First-principles data

Within TASK on r2SCAN geometries, Ge (Fd-3m) substitutionally doped with 1.4×10²¹ cm⁻³ Al (3.12 at.%) (periodic dopants in the neutral charge state, undoped r2SCAN lattice vectors, spin-orbit effects omitted, bottom of the conduction band taken at L) (remark: not checked against measurements) is found to have a Fermi level position below the VBM in a rigid-band model of the undoped host with the same number of holes of 0.543 eV and a DOS at the Fermi level in the rigid-band approximation (undoped host, same hole density) of 4.4e+21 per eV per cm³.

Within PBEsol + non-self-consistent spin-orbit coupling on rescaled r2SCAN geometries, a freestanding 2.23-nm-thick (110)-oriented thin film of Mo (Im-3m, No. 229) (10 monolayers, 300 K, transport along [1-1-1]) (remark: not checked against measurements) is found to have a G_ball/W (ΔEF = -0.2 eV) of 36.0 G₀/nm, a G_ball/W (ΔEF = -0.1 eV) of 36.5 G₀/nm, a G_ball/W (ΔEF = +0.1 eV) of 39.6 G₀/nm and a G_ball/W (ΔEF = +0.2 eV) of 42.9 G₀/nm.